DFT results

Formula & Case & Theory & Remark & Energy change on dissociation at 0 K [eV] \\
\hline
gas-phase dissociation Sb2⁻ → Sb⁻ + Sb & parent molecule: diantimony & ωB97M-V//ωB97X-D3(BJ) & not checked against measurements & 2.86 \\
gas-phase dissociation CoCp(C2H4)⁺ → CoCp⁺ + C2H4 & - & ωB97M-V//ωB97X-D3(BJ) & not checked against measurements & 1.71 \\
the gas-phase dissociation WCl6⁺ → WCl5⁺ + Cl & - & ωB97M-V//ωB97X-D3(BJ) & not checked against measurements & 0.52 \\
dissociation of gaseous In(O$_{2}$CH)$_{3}$⁻ into In(O$_{2}$CH)$_{2}$ and O$_{2}$CH⁻ & - & ωB97M-V//ωB97X-D3(BJ) & not checked against measurements & 1.98 \\
the gas-phase dissociation Se(SiMe3)F⁻ (rearranged) → Se(SiMe3) + F⁻ & - & ωB97M-V//ωB97X-D3(BJ) & not checked against measurements & 2.01 \\
gas-phase fragmentation of the GeO(OH)⁻ anion to GeO⁻ and neutral OH & - & ωB97M-V//ωB97X-D3(BJ) & not checked against measurements & 4.38 \\
H⁻ formation from gas-phase MoHF$_{3}$⁻ by neutral loss of MoF$_{3}$ & - & ωB97M-V//ωB97X-D3(BJ) & not checked against measurements & 3.17 \\
gas-phase unimolecular decomposition of the SiF$_{3}$(NiPr$_{2}$) cation to SiF$_{2}$(NiPr$_{2}$) + F⁺ & - & ωB97M-V//ωB97X-D3(BJ) & not checked against measurements & 15.97 \\
dissociation of gaseous As(SiH$_{3}$)$_{3}$⁻ into As(SiH$_{3}$)$_{2}$ and SiH$_{3}$⁻ & - & ωB97M-V//ωB97X-D3(BJ) & not checked against measurements & 1.44 \\
gas-phase dissociation Nb(NtBu)H⁺ → Nb(NtBu) + H⁺ & - & ωB97M-V//ωB97X-D3(BJ) & not checked against measurements & 9.83 \\
the gas-phase dissociation GeH(NH2)2⁻ → GeH(NH2)⁻ + NH2 & - & ωB97M-V//ωB97X-D3(BJ) & not checked against measurements & 3.13 \\
gas-phase dissociation TiCl2(NEt2)⁻ → TiCl(NEt2) + Cl⁻ & - & ωB97M-V//ωB97X-D3(BJ) & not checked against measurements & 2.52 \\